Computed values

Na4In4AsP3 (P1) / HSE06 / volume 25.7 Å³ per atom
monoclinic PbSn₅S₆ (C2/m) / PET-MAD-S 1.6 (machine-learned potential) / volume 25.1 Å³ per atom
orthorhombic SiBi₃O₇ (C222₁) / SevenNet-l3i5 (machine-learned potential) / volume 13.6 Å³ per atom
trigonal BaLa₂Se₃ (P3̄m1) / r²SCAN+rVV10 / volume 30.3 Å³ per atom
rhombohedral Pd₃C (R3̄c) / PBEsol / volume 12.8 Å³ per atom
orthorhombic Ti₃Pd₂PtGe₂Si (Amm2) / r²SCAN-L / volume 15.4 Å³ per atom
monoclinic FeSbSe (P2₁/c) / PET-OMat-S (machine-learned potential) / volume 18.1 Å³ per atom
orthorhombic MoWSi₆C₈ (Amm2) / PBEsol / volume 11.1 Å³ per atom
orthorhombic Cu₂GaBSe₄ (Ama2) / PET-MAD-S 1.6 (machine-learned potential) / volume 19.4 Å³ per atom
orthorhombic HfZr₂Co (Cmc2₁) / HSE06 / volume 19.7 Å³ per atom
monoclinic Sr₂LaLuF₁₀ (C2) / r²SCAN / volume 14.1 Å³ per atom
Li2CaAg2As2 (R-3m) / r²SCAN / volume 18.8 Å³ per atom
tetragonal CrMn₂Co (P4/mmm) / MACE-MPA-0 (machine-learned potential) / volume 12.2 Å³ per atom
monoclinic W₃S₅Te (Cm) / GFN1-xTB (tight binding) (remark: doubtful: it relaxed to a cell whose proportions differ from the given one's by over 8%) / volume 17.5 Å³ per atom
NbPd2 (Fmmm) / PET-OMAD-S (machine-learned potential) / volume 15.6 Å³ per atom
Mg2NiPdO6 (R3) / PBEsol / volume 9.9 Å³ per atom